Simulation summary

DFT-PBEsol predicts that ZnTe (space group F-43m) (+3% uniaxial strain along [111], other dimensions held) has a mean NN distance of 2.646 angstrom, a min. Te–1NN distance of 2.646 angstrom and a longest center-to-vertex distance in the Te coordination polyhedron of 2.673 angstrom.
DFT-PBEsol predicts that tetragonal Ta1 V1 W2 (space group P4/mmm) (fixed TaNbW2 cell) has a mean NN distance of 2.777 angstrom and a mean distance d_avg of the 8 nearest atoms from the V site of 2.777 angstrom.
DFT-PBEsol predicts that 3C-SiC (applied [001]–[110] shear of +5.4%) has a mean NN distance of 1.861 angstrom, a min. Si–1NN distance of 1.861 angstrom and a longest center-to-vertex distance in the Si coordination polyhedron of 1.918 angstrom.
DFT-r2SCAN gives alpha-GeTe (space group R3m) (+2.4% biaxial strain in the (0001) plane, other dimensions held) a mean NN distance of 2.849 angstrom, a min. Te–1NN distance of 2.849 angstrom and a longest center-to-vertex distance in the Te coordination polyhedron of 3.353 angstrom.
DFT-PBEsol gives cubic Ca3 N1 Sb1 (space group Pm-3m) (uniaxial ε_[001] = +3.6%, ε⊥ = 0) a mean NN distance of 2.617 angstrom, a min. N–1NN distance of 2.401 angstrom and a longest center-to-vertex distance in the N coordination polyhedron of 2.487 angstrom.
DFT-PBEsol predicts that RbBr (space group Fm-3m) (on the lattice of RbI) has a mean NN distance of 3.647 angstrom and a mean distance d_avg of the 6 nearest atoms from the Br site of 3.647 angstrom.
DFT-PBEsol gives Sb2GaP2As (space group I-4m2) (on the lattice of In2GaP2As) a mean NN distance of 2.454 angstrom and a mean distance d_avg of the 4 nearest atoms from the Sb site of 2.634 angstrom.
DFT-PBEsol predicts that α′-Ag3In (biaxially strained by -0.5% in the (001) plane) has a mean NN distance of 2.913 angstrom and a min. In–1NN distance of 2.913 angstrom.